monoclinic GaScSb2SeTe5 [Pm, #6]
functional: DFT (LDA)
remark: doubtful: it includes the strain energy of another functional's geometry
enthalpy of mixing ΔH_mix from the Pm end members GaSb3SeTe5 and GaSc3SeTe5: 39.09 meV/atom